First-principles data

Task: estimate the ωB97M-V//ωB97X-D3(BJ) result for the gas-phase dissociation In(NHMe)3⁻ → In(NHMe)2 + NHMe⁻ (remark: not checked against measurements).
Answer: 0 K dissociation energy 2.84 eV

Q: What does PBE0-D3(BJ)/SMD//B3LYP-D4 with 12 explicit outer waters give for the aqueous half-reaction [MoOCl(OH)2(H2O)2] + H⁺ + e⁻ ⇌ [MoCl(OH)3(H2O)2] (remark: the method's mean absolute error on like measurements is 0.19 V)?
A: The standard reduction potential vs. SHE is -0.12 V.

Q: What does r2SCAN+rVV10 give for bare Ni(100) following nitrogen adsorption, 12.5 × 10¹⁴ cm⁻² N added (cell area 0.96 nm²) (remark: a lower structure may exist; a rebuilt layer, which a real surface needn't reach; from a provisional projection; its electronic state is in doubt; the slab may be too thin)?
A: The mean ICOHP of the intact Ni–Ni back bonds before modification, for surface Ni bonded to 1 N of the added atoms is -1.01 eV and the mean ICOHP of remaining nickel–nickel back bonds after the modification at surface Ni attached to 1 added N is -0.81 eV.

Q: What does HSE06 give for K(Si) in sinoite (Si₂ON₂)?
A: The closest potassium–oxygen distance, charge state +2 is 2.37 Å, the K dopant offset from the lattice site at q = +2 is 2.57 Å, the closest potassium–oxygen distance, charge state +1 is 2.37 Å, the K dopant offset from the lattice site at q = +1 is 2.32 Å, the closest potassium–nitrogen distance, charge state -1 is 2.49 Å and the K dopant offset from the lattice site at q = -1 is 2.73 Å.